the gas-phase reaction [CuMe]2 → 2 CuMe / a collision-limit estimate on PBE0-D3(BJ) (remark: not checked against measurements) / upper-bound log10 k(p→∞) at 200 °C, with k in s⁻¹: 4.1 / upper-bound log10 k(p→∞) at 300 °C, with k in s⁻¹: 6.1 / upper-bound log10 k(p→∞) at 400 °C, with k in s⁻¹: 7.5
gas-phase reaction Zr(NH2)3(NMe2) → Zr(NH2)2(NMe2) + NH2 / a collision-limit estimate on PBE0-D3(BJ) (remark: not checked against measurements) / upper-bound log10 k(p→∞) at 200 °C, with k in s⁻¹: -26.0 / upper-bound log10 k(p→∞) at 300 °C, with k in s⁻¹: -18.4 / upper-bound log10 k(p→∞) at 400 °C, with k in s⁻¹: -13.1
gas-phase reaction Si(nBu)(OMe)3 → Si(OMe)3 + nBu / a collision-limit estimate on r2SCAN-D4//PBE0-D3(BJ) (remark: not checked against measurements) / upper-bound log10 k(p→∞) at 200 °C, with k in s⁻¹: -18.7 / upper-bound log10 k(p→∞) at 300 °C, with k in s⁻¹: -11.8 / upper-bound log10 k(p→∞) at 400 °C, with k in s⁻¹: -7.0
gas-phase reaction Fe(OAc)2 → Fe(OAc) + OAc / a collision-limit estimate on PBE0-D3(BJ) (remark: not checked against measurements; the functionals disagree widely; a ground state's spin is unsure) / upper-bound log10 k(p→∞) at 200 °C, with k in s⁻¹: -30.9 / upper-bound log10 k(p→∞) at 300 °C, with k in s⁻¹: -22.1 / upper-bound log10 k(p→∞) at 400 °C, with k in s⁻¹: -15.9